Calculations on GaCo8Zr3 [P3m1] with r2SCAN meta-GGA yield an electrons per atom (filled shells, Ga 4p) of 2.7 and a band centre from the Fermi level (filled shells, Ga 4p) of -3.53 eV.